Calculated properties

r2SCAN+rVV10 gives a surface O atom (bonded to 3 La, and to Ru of the adsorbate; 0.1 Å above the adsorbate-free surface's top heavy atom) beside intact adsorbed RuO4 on bare h-La$_2$O$_3$(0001) (at a coverage of 0.83/nm²) a bond distance R(O–La) of 2.43 angstrom and a surface–adsorbate O–Ru bond length of 2.13 angstrom.
RPBE//rev-vdW-DF2 predicts that the reaction Ni(dmap)2* → Ni(CH3N(CH3)CH2C(CH3)O)(dmap)* + H* on Ni/Si-terminated NiSi(111) precovered with 3.9 I per nm² (1.54 nm² cell, dmap: 1-dimethylamino-2-propoxide) (remark: the saddle has no imaginary mode on a rigid slab; the clean surface was searched harder than the layer) has a TS energy shift, covered minus clean surface, gas-referenced of 1.94 eV.
r2SCAN+rVV10 predicts that the reaction Mg* + 2 iPrOH(g) → Mg vacancy holding 2 H + Mg(OiPr)2(g) at a top Mg atom (originally bonded to 5 O) on bare MgO(100) (1.41 nm² cell) (remark: this method missed its lab check on which materials etch) has an overall reaction energy per removed atom of 2.81 eV.
harmonic transition-state theory on RPBE//rev-vdW-DF2 gives the elementary step *Al(Me-amd)I2 → *Al(Me-amd)I + *I on IrAl(110) (Al/Ir-terminated) (Me-amd: N,N'-dimethylacetamidinate) (remark: the barrier may be too low, as DFT didn't follow the whole path) a log10(k$_{rev}$/s⁻¹) at 300 °C, per site at unit coverages of -1.4 and a log10 of the reactive uptake coefficient per gas-surface collision at T = 300 °C of -5.2.
HSE06 predicts that Co$_\text{Al}$ in ordered Ga$_{0.75}$Al$_{0.25}$P (P-43m) (alloy with ordered site occupancies) has a Co–P nearest-neighbour bond length for charge 0 of 2.32 angstrom, a magnitude of the Co displacement from its lattice site for defect charge 0 of 0.00 angstrom, a Co–P nearest-neighbour bond length for charge -1 of 2.32 angstrom and a magnitude of the Co displacement from its lattice site for defect charge -1 of 0.00 angstrom.
PW6B95-D3(BJ)//ωB97X-D3(BJ) gives the gas-phase proton-transfer reaction NiHCl + H$_2$ → NiH$_2$ + HCl (remark: the same calculation in ωB97M-V missed its lab check on transition metals' reaction enthalpies; a ground state's spin is unsure) a H(products) − H(reactants) at 298 K of 140.7 kJ mol⁻¹.
HISS + transition-state theory with r2SCAN prefactors predicts that V_O in a-In-Ga-Zn-O (In:Ga:Zn = 2:1:2) (independent structural model 6 with 161 atoms) (remark: a learned potential made the glass; not checked against measurements; corrected for the glass's own relaxation) has a log₁₀(D₀ / cm² s⁻¹) for charge state +2, 100–400 °C of -2.1.
PBEsol (partly with r2SCAN force constants) + T-matrix and Boltzmann transport gives P on O's site in rutile SnO2 (P42/mnm) (charge +3, P relaxed off the site, like an interstitial beside a vacancy, no free-carrier scattering, 1e20 defects/cm³) (remark: the same calculation in r2SCAN missed its lab check on dopants that give free carriers; the defect's scattering is probably a little low) an average phonon-defect relaxation rate 1/τ at 1.5 THz, force-constant change only of 63 ns⁻¹, an average phonon-defect relaxation rate 1/τ at 2 THz, force-constant change only of 210 ns⁻¹, an average phonon-defect relaxation rate 1/τ at 3 THz, force-constant change only of 160 ns⁻¹, an average phonon-defect relaxation rate 1/τ at 4 THz, force-constant change only of 190 ns⁻¹, an average phonon-defect relaxation rate 1/τ at 6 THz, force-constant change only of 170 ns⁻¹ and an average phonon-defect relaxation rate 1/τ at 8 THz, force-constant change only of 190 ns⁻¹.
DD-PBE0 on HSE06 geometries gives the (Vac$_\text{N}$–Sn$_\text{Ga}$) defect complex in wurtzite GaN (charge +1, spin 1/2, about C1 symmetry, nucleus: Ga with 3 N at 1.92 to 1.94 Å, 3.4 Å from the atom with the most spin) a ⁶⁹Ga quadrupole coupling constant of 50.2 MHz and a spin density integrated over the atom's Voronoi cell of 0.125 electrons.
LC-ωPBE predicts that a Si dangling bond (backed by three O) near the interface of SiO2 on Si(110) (4.3 Å into the amorphous SiO2 from interface 2, total charge 0, reaction: Si• + NH3 → Si-NH2 + H) (remark: one path at one site in one model; the bonds that change differ from those named; an end point may not be fully relaxed; not checked against measurements) has an energy of the transition state relative to the final state of 0.50 eV.
ωB97M-V/C-PCM//B3LYP-D4 gives H$_3$PO$_4$-mediated Ta–O bond scission in the Ta$_2$O$_5$ model cluster TaO(OH)$_2$-OTaO(OH)$_2$ in water (4 additional explicit water molecules, 1 M etchant, pathway in which the metal first binds the incoming group) (remark: this method missed its lab check; includes the metal's uptake of water; the metal may hold too few waters; forms with a further bridge, which can be much lower, were left out) a ΔG$_{RC}$ relative to isolated reactants (T = 25 °C) of -161.5 kJ mol⁻¹, a G(TS1) − G(separated reactants) for Ta–O formation at 25 °C of -111.6 kJ mol⁻¹, a G$_{rel}$ of the 1st intermediate (intact bond, new metal-bound group other than H2O, T = 25 °C, referenced to separated reactants) of -171.0 kJ mol⁻¹, a G$_{rel}$(TS2) at 25 °C (Ta–O bond making, isolated reactants = 0) of -118.2 kJ mol⁻¹, a free energy of intermediate 2, with the bond unbroken and a new non-aqua ligand on the metal centre, relative to the isolated reactants at 25 °C of -163.7 kJ mol⁻¹ and a relative Gibbs energy of the third transition state (hydrogen transfer, 25 °C, separated reactants = 0) of -109.3 kJ mol⁻¹.
PW6B95-D3(BJ)//ωB97X-D3(BJ) predicts that the gas-phase protolysis Ti(CH3CH(CH3)O)4 + HI → Ti(CH3CH(CH3)O)3I + CH3CH(CH3)OH (remark: the same calculation in ωB97M-V missed its lab check on transition metals' reaction enthalpies) has a H(products) − H(reactants) at 298 K of -22.4 kJ mol⁻¹.
LAK on r2SCAN geometries gives an O atom (bonded to 1 In, 1 Ga and 2 Zn; 3.48 Å from the defect) at interstitial H (charge -1; as a hydroxyl; nearest metals Zn at 2.5 Å, Zn at 2.5 Å, Zn at 2.7 Å, Ga at 2.8 Å and In at 3.1 Å) in amorphous mixed oxide of indium, gallium and zinc in the atomic proportions 1:1:2 (remark: such values missed their lab check; a learned potential made the glass; it may ionize in a larger cell; metals trap two of the electrons, and in HSE06 such forms are almost never as stable as charge +1; includes a lasting rearrangement of the glass) a ¹⁷O NMR quadrupolar coupling parameter C_Q of 3.50 MHz.
ωB97M-V//ωB97X-D3(BJ) predicts that the gas-phase reaction between B(CH$_3$)$_3$ and NH$_2$ yielding B(CH$_2$)(CH$_3$)$_2$ and NH$_3$ by abstraction (remark: this method missed its lab check on activation energies) has an activation enthalpy ΔH‡ at 298 K for the doublet pathway from isolated reactants of 24.5 kJ mol⁻¹.
ωB97M-V/SMD//B3LYP-D4 with no outer waters gives [Ti(SO$_4$)(H$_2$O)$_5$]+ in water (octahedral, doublet, ligand bound by 1 sulfuryl O; ligand, in any protonation state: sulfate) a HOMO energy of -9.204 eV, an energy of the lowest unoccupied molecular orbital (which may be diffuse) of 0.293 eV, an implicit solvation energy of -592.6 kJ mol⁻¹ and a dipole moment (origin at the center of mass) of 31.89 D.
LDA predicts that Ba-doped rutile TiO$_2$ with 1 Ba replacing Ti and 1 O vacancy per 16 formula units (lowest in energy of the arrangements tried, relaxed to σ$_{ij}$ = 0, P1 space group, indexed on the ideal rutile cell with a ≤ b) (remark: the same calculation in r2SCAN+rVV10 missed its lab check; the rutile cell is partly reconstructed; the rutile cell can't hold a distortion that may lower it; the cell is polar, so this may be a frozen ferroelectric's response; undoped rutile TiO2 comes out much too soft) has a fractional soft-mode contribution to ε$_{ion}$ along c of 0.17.
rev-vdW-DF2//r2SCAN+rVV10 predicts that the ligand transfer F* + Sn(acac)2 → acac* + SnF(acac), which hands acac to a top Zr atom (originally bonded to 5 F and 3 O) on F-terminated m-ZrO$_2$(-111) (18.0 F nm⁻²) (A = 1.33 nm² per surface cell) (remark: r2SCAN+rVV10 missed its lab check on barriers; a lower path may exist; a more strongly bound state lies off this path; the saddle covers only part of the step; the starting site has a lower form; the surface is metastable, as it has a lower form) has an overall energy barrier, desorption included (largest energy rise from any state to any later state) of 1.22 eV.
r2SCAN ΔSCF on r2SCAN+rVV10 geometries predicts that a C atom (in C2H5Zn; bonded to 2 H, C and Zn) of the adsorbed product of the step ZnEt2 → ZnEt* + Et* on bare Cu(110) (coverage 0.93 per nm²) (remark: not checked against measurements; the product may have lower forms) has a core-level C 1s binding-energy shift (relative to C bonded to 2 H, C and Zn in gaseous ZnEt2, after adding the adsorbate-free surface's work function) of -2.02 eV, an initial-state part of the C 1s shift (relative to C bonded to 2 H, C and Zn in gaseous ZnEt2, after adding the adsorbate-free surface's work function) of 0.37 eV and a final-state (screening) part of the C 1s shift (relative to C bonded to 2 H, C and Zn in gaseous ZnEt2, after adding the adsorbate-free surface's work function) of -2.39 eV.
HSE06 gives Li$_\text{Ga}$ in β-Ga$_2$O$_3$ (C2/m) (charge +1, spin 3/2, on the Ga site with 4 O at a mean 1.84 Å, about Cs symmetry, nucleus: Ga with 6 O at 1.93 to 2.06 Å, 4.39 Å from the atom with the most spin, mean of 2 alike) (remark: the ground state is unsure; the isotropic part lacks core polarization) a ⁶⁹Ga isotropic hyperfine coupling of -19.1 MHz and a dipolar hyperfine coupling T(⁶⁹Ga) (A∥ = A$_{iso}$ + 2T) of -0.21 MHz.
r2SCAN predicts that AlN, layered hexagonal, buckling suppressed by constraint, cation-site dopants Ga (8.33%) and Lu (8.33%) (σ = 0, single SQS configuration, Al$_{40}$Ga$_4$Lu$_4$N$_{48}$) (remark: not checked against measurements) has a lattice parameter a of 3.350 angstrom and a lattice constant c of 4.251 angstrom.
HSE06 on r2SCAN geometries gives an O atom (bonded to 2 In and 1 Ga; to 2 In, 1 Ga and 1 Zn without the defect; 3.70 Å from the defect) at an O vacancy (charge +2; the missing O was bonded to 1 In and 2 Ga; nearest metals Ga at 2.0 Å, In at 2.1 Å, In at 2.8 Å, Ga at 3.0 Å and Ga at 3.1 Å) in a-InGaZnO$_4$ (cooling rate 270 K/ps) (remark: such values missed their lab check; a learned potential made the glass) a ¹⁷O NMR quadrupolar coupling parameter C_Q of 4.85 MHz.
r2SCAN+rVV10 predicts that polar orthorhombic (Pca21) HfO$_2$ with Al on 9.38% of the cation sites and V on 9.38% of the cation sites (zero stress, single Hf$_{26}$Al$_3$V$_3$O$_{64}$ SQS, single domain, axis 1 ∥ long axis, axis 3 ∥ P (fluorite reference)) (remark: not checked against measurements) has an e31 of -4.43 C/m2, an e32 of -2.79 C/m2, an e15 of -1.40 C/m2 and an e24 of 0.72 C/m2.
LAK with a full core hole on r2SCAN geometries gives an O atom (neighbours Ga at 2.07 Å (which has 4 O), In at 2.16 Å (4 O), In at 2.18 Å (5 O), Zn at 2.18 Å (5 O); 2.15 Å from the defect) at an O vacancy (charge 0; the missing O was bonded to 2 In and 1 Ga; nearest metals In at 1.6 Å, Ga at 1.7 Å, In at 2.4 Å, Zn at 3.3 Å and In at 3.6 Å) in amorphous mixed oxide of indium, gallium and zinc in the atomic proportions 5:1:6 (broadening = 1 eV, energy calibrated to expt. ZnO peak) (remark: not checked against measurements; a learned potential made the glass; it may ionize in a larger cell) an O K-edge XANES peak height (absolute cross section, peak 1 of 4) of 0.97 Mb, a X-ray absorption cross-section σ at the 2nd of 4 O K-edge peaks of 0.62 Mb, a σ$_{peak}$ (O K-edge XAS, peak 3 of 4) of 0.49 Mb and a photoabsorption cross-section σ at O K-edge peak 4 of 4 of 0.39 Mb.
RPBE ΔSCF on r2SCAN+rVV10 geometries predicts that a Hf atom (bonded to 4 N, and to 2 Si of the surface) of intact adsorbed Hf(NEtMe)4 on clean C54-TiSi$_2$(001) (at a coverage of 0.64/nm²) (remark: not checked against measurements; the thin slab distorts; the surface is metastable, as it has a lower form; less sure for a transition metal in a compound) has a core-level Hf 4f7/2 binding-energy shift (relative to Hf bonded to 4 N in gaseous Hf(NEtMe)4, after adding the adsorbate-free surface's work function) of -0.75 eV.